## diffusion of the pair of substitutional Co and a vacancy on Cu sites along the (112)[1-10] symmetric tilt grain boundary in θ-CuAl2
RPBE results
remark: not checked against measurements
energy of the defect at the boundary minus that of the same defect in bulk CuAl2: -1.06 eV